r²SCAN gives the (001) face of Ba2Sr3Ca4 [C2/m, No. 12] (8.6 Å thick film) a mean distance to the nearest neighbour of 4.122 Å, a distance between the film's outermost nuclei of 6.372 Å and a shortest distance between two atoms of 4.051 Å.
HSE06 predicts that a molybdenum-for-titanium substitution (site 3 of 3) in MgTi5N6 [C2/m, No. 12] (1-in-15 replacement) has a density of states within about 0.4 eV of the Fermi level of 0.222 states/eV per atom.
HISS gives Mg2ZnV2O8 [C2/m, No. 12] a hole mass (harmonic mean over directions) of 1.454 m_e, a shear modulus (Hill average) of 67.01 GPa, a Young's modulus (Hill average) of 171.9 GPa, a highest zone-centre vibration of the computed cell of 938.5 cm⁻¹, an energy of mixing from Mg3V2O8 and Zn3V2O8 in the R-3m structure of -1.832 meV/atom and a Poisson's ratio (Hill average) of 0.283.
r²SCAN gives a cadmium-for-zinc substitution in ZnMn2Te4 [I41/amd, No. 141] (1-in-4 replacement) a substitution energy of 0.09 eV.
r2SCANh+SOC gives a silver-for-copper substitution in CuAu-type copper indium sulfide (12.5% Ag doping) a calculated widest gap near the Fermi level of 0.995 eV and a calculated gap between filled and empty levels of 0.995 eV. Experimentally, undoped CuInS2 (chalcopyrite, I-42d) has a band gap of 1.53 eV.
r²SCAN gives the (110) face of Zr3Fe [P4/mmm, No. 123] (9.0 Å thick film) (remark: doubtful: it includes the strain energy of another functional's geometry) a surface energy of 1.61 J/m2.
PET-OMat-S (machine-learned potential) gives a neutral nickel vacancy (10-fold site) in Ni5AlAs [P4/mmm, No. 123] (vs. pure elements, 28 atoms/cell) a defect formation energy of 1.09 eV.
HISS gives a nanosheet of SbAsO3 [P21/c, No. 14] (1 ML) an ionization energy of 7.04 eV.